DFT results

Task: estimate the WC result for AlLa2Si(100) (#11) (5.8 Å film).
Answer: work function 3.3 eV

Task: estimate the hybrid DFT (HSE06) result for ScMnGe (I4/mmm) (remark: doubtful: the cells may be in different spin or electronic states, so their differences needn't come from the stated change).
Answer: D(E) averaged from about 0.2 eV below to about 0.2 eV above E_F 0.510 states/eV per atom, spin polarisation in the vicinity of the Fermi level -18.94 % and largest on-site spin moment 3.618 Bohr magnetons

Q: What does r2SCAN+D4 give for a neutral missing Te atom (next to 1 Ga and 2 In) in Ga3InSe4Te2 (#8) (30-atom cell, from the pure elements)?
A: The defect formation enthalpy ΔH_f is 1.7 eV.

Q: What does PET-MAD-S 1.6 (machine-learned potential) give for a neutral Al-on-Sb antisite defect (next to 3 Al and 1 In) in Al4As5In3Sb2 (#8) (42-atom cell, from the pure elements)?
A: The defect formation enthalpy ΔH_f is 2.5 eV.

Q: What does LAK give for a neutral Cr-on-Sr antisite defect in CrF4Sr (#140) (24-atom cell)?
A: The calculated largest E_g near the Fermi energy is 1.384 eV and the calculated ε(lowest unoccupied) − ε(highest occupied) is 1.384 eV.

Task: estimate the DFT (r2SCAN) result for GaPd2Sc(110) (#225) (6.7 Å film).
Answer: ⟨d_NN⟩ 2.660 Å, slab thickness between the outermost nuclei 4.660 Å and minimum atomic pair distance r_min 2.593 Å

Q: What does DFT (PBEsol) give for CdPb5S6(010) (#12) (12.3 Å film)?
A: The E_surf is 0.4 J/m².

Task: estimate the DFT (PBEsol) result for Ge4Ru3W (#146).
Answer: D(E) averaged from about 0.4 eV below to about 0.4 eV above E_F 0.614 states/eV per atom

Q: What does r2SCAN+D3(BJ) give for a neutral missing Ta atom (site 1 of 2) in PtSe8SnTa2 (#156) (36-atom cell, from the pure elements)?
A: The defect formation enthalpy ΔH_f is 3.4 eV.

Task: estimate the DFT (r2SCAN) result for Mo at the Nb position in C2N2NbZr3 (#166) (1 in 4).
Answer: cell length a 3.243 Å, length of lattice vector c 31.70 Å, average distance from the impurity site to the 6 nearest atoms 2.260 Å and relative variation of the volume per atom -0.563 %

Task: estimate the AM05 result for AgAlAu2(110) (#123) (8.7 Å film).
Answer: work function 4.4 eV

Task: estimate the DFT (r2SCAN) result for the (110) surface of Rb2PdCl3I (Amm2) (6.2 Å film).
Answer: conduction band minimum below the vacuum level 3.9 eV

Q: What does DFT (r2SCAN) give for a neutral missing Br atom in BaBiBrCa (#166) (32-atom cell)?
A: The average outward breathing displacement of the defect's nearest neighbours is 0.058 Å and the maximum change in position of a host atom is 0.172 Å.

Q: What does SevenNet-0 (machine-learned potential) give for the (010) surface of In2MnZr2S6 (C2/m) (5.4 Å film) (remark: not the ground state)?
A: The E_surf is 0.8 J/m².

Q: What does r2SCAN+SOC give for Ba2O5Y2 (#12)?
A: The atomic volume is 17 Å^3/atom.

Q: What does vdW-DF-cx give for Mo2S4SeTe3V2 (#6)?
A: The total magnetic moment per atom is 0.1 μB/atom.

Q: What does DFT (r2SCAN) give for B substituting for N in Ta2CN (Cmc21) (1 in 8)?
A: The D(E) averaged from about 0.4 eV below to about 0.4 eV above E_F is 0.568 states/eV per atom.

Task: estimate the hybrid DFT (HSE06) result for Ni2P2Ta (#164).
Answer: calculated band gap E_g 0.0 eV

Q: What does PET-OMat-S (machine-learned potential) give for Fe at the Co position in BCo (#141) (1 in 16)?
A: The substitution energy E_sub is 0.1 eV.

Task: estimate the DFT (PBEsol) result for MoCr8 (I4/mmm).
Answer: D(E) averaged from about 0.2 eV below to about 0.2 eV above E_F 0.691 states/eV per atom, VRH shear modulus G 127.7 GPa, aggregate Young's modulus Y (VRH) 332.3 GPa, elastic constant C11 513.1 GPa, elastic constant C12 162.0 GPa and elastic constant C13 160.6 GPa

Q: What does hybrid DFT (HSE06) give for a neutral Nb-on-Ta antisite defect in Nb7Ta (#139) (32-atom cell, Ta-rich) (remark: doubtful: it includes the strain energy of another functional's geometry)?
A: The defect formation enthalpy ΔH_f is 0.0 eV.

Task: estimate the DFT (PBEsol) result for Ge3Sn2Te5(010) (#8) (4.3 Å film).
Answer: conduction band minimum below the vacuum level 4.0 eV

Task: estimate the hybrid DFT (HSE06) result for a neutral Mo-on-W antisite defect (site 2 of 3) in Mo6TaW5 (#71) (24-atom cell, from the pure elements) (remark: doubtful: it includes the strain energy of another functional's geometry).
Answer: defect formation enthalpy ΔH_f 0.0 eV

Q: What does DFT (LDA) give for Al2InP2Sb(100) (#119) (6.2 Å film) (remark: doubtful: it includes the strain energy of another functional's geometry)?
A: The E_surf is 0.9 J/m².

Q: What does DFT (r2SCAN) give for the (100) surface of Y5NiSe4 (I4/m) (8.9 Å film)?
A: The E_surf is 1.1 J/m².

Task: estimate the PBEsol+DMFT result for Pd substituting for Pt (site 3 of 3) in Co3Pt5 (P4/mmm) (10% Pd).
Answer: maximum PM-phase persistent d-shell moment 1.575 Bohr magnetons and instantaneous d-shell moment (maximum over sites) 1.916 Bohr magnetons

Q: What does DFT (PBEsol) give for Ba5Ca(010) (#38) (4.3 Å film) (remark: doubtful: the cells may differ in a second way, such as a distortion that only some of them made, so their differences needn't come from the stated change)?
A: The E_surf is 0.4 J/m².

Task: estimate the DFT (PBEsol) result for Cd4HgSeTe4 (#82).
Answer: elastic constant C13 37.67 GPa, elastic constant C33 54.70 GPa, elastic constant C44 20.35 GPa and polycrystalline Poisson's ratio ν (Hill average) 0.351

Task: estimate the PET-OMAD-S (machine-learned potential) result for Al substituting for Ga (site 1 of 3) in Ba2Pd3Ga4Sn (C222) (1 in 12).
Answer: substitution energy E_sub 0.0 eV

Q: What does hybrid DFT (HSE06) give for Pd6Sb2Si(10-10) (#189) (18.1 Å film)?
A: The work function is 4.7 eV.

Q: What does DFT (r2SCAN) give for a neutral C interstitial in CHf6N (#163) (32-atom cell, from the pure elements)?
A: The defect formation enthalpy ΔH_f is -1.8 eV.

Q: What does PET-MAD-S 1.6 (machine-learned potential) give for a neutral missing Pb atom (site 2 of 2) in MgPb2SnTe4 (#10) (32-atom cell, from the pure elements)?
A: The defect formation enthalpy ΔH_f is 0.7 eV.